Calculated properties

DFT-HSE06 gives the (10-10) surface plane of lanthanum rhodium aluminum germanide La3RhAl3Ge2 (P-62m) (12.5 Å thin film) a workfunction of 2.61 eV.
DFT-PBEsol predicts that an intermetallic RhIn2(1 1 1) slab (Fm-3m) (10.9 Å thin film) has a workfunction of 4.14 eV.
DFT-r2SCAN gives a tetragonal Cr2B(1 0 1) slab (9.8 Å thin film) a workfunction of 4.27 eV. Experiment gives Cr2B (Fddd) a work function of 2.46 eV (extrapolated to 0 K from linear high-temperature dependence).
TM predicts that an intermetallic La3In2Ga(10-10) slab (P-3m1) (4.7 Å thin film) has a workfunction of 3.04 eV.
EV93 gives the (1 1 0) surface plane of palladium platinum germanide PdPt3Ge2 (Pmc21) (9.9 Å thin film) a workfunction of 4.24 eV.
DFT-PBEsol predicts that a thin (101)-oriented layer of tungsten silicide WSi (~11 Å thick, outermost Si replaced by Ge) has a workfunction of 4.61 eV.
DFT-HSE06 predicts that a thin (11-20)-oriented layer of lanthanum nickel copper oxide La2NiCuO6 (around 11 Å in thickness) has a workfunction of 5.82 eV.
DFT-PBEsol predicts that the (10-10) surface plane of lanthanum palladium gallium germanide La3PdGa3Ge2 (P-62m) (18.8 Å thin film) has a workfunction of 2.66 eV.
DFT-HSE06 gives the (10-10) surface plane of scandium cobalt silicide Sc2Co3Si (P63/mmc) (8.6 Å thin film) (remark: doubtful) a workfunction of 3.38 eV.
r2SCAN+SOC predicts that the (1 0 0) surface plane of yttrium tantalum germanide YTaGe (P4/nmm) (8.0 Å thin film) has a workfunction of 3.79 eV.
DFT-r2SCAN predicts that an intermetallic RuCoNi2(10-10) slab (R-3m) (6.6 Å thin film) (remark: doubtful) has a workfunction of 4.64 eV.
DFT-PBEsol gives a K6AsBi(11-20) slab (P-6m2) (14.9 Å thin film) (remark: doubtful) a workfunction of 2.70 eV.
BEEF-vdW predicts that an intermetallic Ta4Au(0 0 1) slab (Fmmm) (11.3 Å thin film) has a workfunction of 4.96 eV.
DFT-r2SCAN gives an intermetallic CoPd2Ni4(11-20) slab (R3m) (3.9 Å thin film) a workfunction of 4.51 eV.
vdW-DF3-opt1 predicts that an intermetallic CaZrIr2Al(1 0 0) slab (I-4m2) (8.4 Å thin film) has a workfunction of 3.80 eV.
DFT-PBEsol predicts that an intermetallic ZrAu2Ga(1 1 0) slab (Fm-3m) (9.3 Å thin film) has a workfunction of 4.71 eV.
r2SCAN+SOC predicts that P substituting for Se (PSe) (site 4 of 4) in a sheet of zirconium tantalum selenide Zr3TaSe8 (dopant: P, 12.5%) (remark: doubtful) has a workfunction of 5.74 eV.
vdW-DF3-opt1 gives a nanosheet of indium aluminum telluride InAlTe3 (R3m) (1L) (remark: doubtful) a workfunction of 5.36 eV.
DFT (LDA) predicts that a thin (010)-oriented layer of iridium gallium oxide IrGa2O6 (thickness ≈ 10 Å, indices referred to the ordered cell, Se substituted for the outermost O) has a workfunction of 5.51 eV.
DFT-HSE06 predicts that an intermetallic Ti2Ag(1 0 0) slab (I4/mmm) (5.8 Å thin film) has a workfunction of 3.53 eV.
MS1 predicts that an intermetallic Nb8Au(1 0 1) slab (I4/mmm) (9.5 Å thin film) has a workfunction of 3.55 eV.
vdW-DF3-opt2 predicts that an intermetallic Ta5Ni8(10-11) slab (R-3m) (12.2 Å thin film) has a workfunction of 4.77 eV.
DFT-r2SCAN predicts that a thin (100)-oriented layer of intermetallic Ti2ZnAl3 (thickness ≈ 8 Å, indices referred to the ordered cell, Ga substituted for the outermost Al) has a workfunction of 4.22 eV.
DFT-r2SCAN predicts that a thin (100)-oriented layer of Hf5C4N (around 11 Å thick, {310} surface in the parent cubic setting, substitutional O on the outermost C sites) has a workfunction of 2.09 eV.
HSE12s gives an intermetallic Pd2NiAu(11-20) slab (R-3m) (4.1 Å thin film) (remark: doubtful: the run may have ended in a false, metastable or unconverged electronic or spin state) a workfunction of 4.59 eV.
BEEF-vdW predicts that the (110) surface of VRh (P4/mmm) (3.8 Å film) has a workfunction of 4.65 eV.
DFT (LDA) predicts that the (110) surface of TiPdCuIn (F-43m) (11.1 Å film) has a workfunction of 4.63 eV.
DFT-r2SCAN predicts that an intermetallic Nb3W(0001) slab (R-3m) (3.7 Å thin film) has a workfunction of 3.70 eV.
DFT-HSE06 predicts that a thin (100)-oriented layer of intermetallic Au2Ag3 (~10 Å thick, outermost Ag replaced by Cd) has a workfunction of 4.43 eV.
DFT (LDA) predicts that the (110) surface of TaPt (P4/mmm) (9.9 Å film) has a workfunction of 4.40 eV.
r2SCAN+rVV10 predicts that an intermetallic MgNbRuAl(1 1 0) slab (F-43m) (4.4 Å thin film) has a workfunction of 4.22 eV.
r2SCAN+rVV10 gives a Heusler MnFe2Al(1 1 0) slab (Fm-3m) (7.9 Å thin film) (remark: not the ground state; doubtful) a workfunction of 4.79 eV.